rev-vdW-DF2 predicts that the C6H6(a) + O(a) → cyclo[CCHCHCHCHCH](a) + OH(a) step on the Mo(321) slab (remark: this method missed its lab check) has an E_act vs. separately adsorbed reactants of 1.39 eV.